First-principles data

An In atom (bonded to 5 O; to 6 O without the defect; 3.68 Å from the defect) at interstitial H (charge -1; as H on metal; nearest metals Zn at 1.6 Å, Zn at 1.8 Å, Zn at 2.5 Å, In at 2.9 Å and Zn at 3.3 Å) in amorphous In-Zn oxide (In:Zn = 1:2) was studied in DFT (r2SCAN) (remark: not checked against measurements; a learned potential made the glass; usually not the lowest form at this charge; without the cell's charged background, about 0.2 eV higher per unit of positive charge; with the core hole its sign may differ), where its initial-state indium 1s core-electron binding energy minus its mean value in the film without defects equals 0.18 eV and its In 1s binding energy shift in the initial-state approximation, relative to the same atom without the defect equals 0.12 eV. An In atom (bonded to 4 O; 3.63 Å from the defect) at an O vacancy (charge 0; the missing O was bonded to 3 In; nearest metals In at 1.8 Å, In at 1.9 Å, In at 2.2 Å, Zn at 3.4 Å and Zn at 3.5 Å) in In-Zn-O in the amorphous phase (In:Zn at. ratio 5:1) was studied in DFT (r2SCAN) (remark: not checked against measurements; a learned potential made the glass; it may ionize in a larger cell; includes a lasting rearrangement of the glass; with the core hole its sign may differ), where its initial-state indium 1s core-electron binding energy minus its mean value in the film without defects equals 0.35 eV and its In 1s binding energy shift in the initial-state approximation, relative to the same atom without the defect equals -0.01 eV.